Calculated properties

According to PBEsol, Na₅TiNb₃O₁₂ (P3) has a density of 4.15 g/cm³. According to r²SCAN, Ba2AuTl (Fm-3m) has a density of 7.98 g/cm³, an energy above competing phases of 96 meV/atom, a cohesive energy of 2.96 eV/atom and a states at Fermi level of 0.77 per eV per atom. According to r²SCAN, Th₃NiGa₂Al₃ (P-62m) has a density of 8.40 g/cm³, an energy above competing phases of 45 meV/atom, a cohesive energy of 4.91 eV/atom and a states at Fermi level of 0.55 per eV per atom. At the r2SCAN+rVV10 level, AgI₃ (Immm) shows a density of 5.76 g/cm³ and a cohesive energy of 1.99 eV/atom. According to r²SCAN, CsBeB3N4 (P63/mmc) has a density of 2.76 g/cm³, an energy above competing phases of -84 meV/atom and a cohesive energy of 5.93 eV/atom. At the PBEsol level, Ca₄ZrPt₂Ag₂ (I4/mmm) shows a density of 6.76 g/cm³ and a states at Fermi level of 0.59 per eV per atom. According to r²SCAN, Be₃As₂ (P4₂/nmc) has a density of 3.97 g/cm³ and a cohesive energy of 3.59 eV/atom. According to r²SCAN, NaYNi₂P₂ (P6₃/mmc) has a density of 4.64 g/cm³, an energy above competing phases of 89 meV/atom, a cohesive energy of 4.43 eV/atom and a states at Fermi level of 0.53 per eV per atom.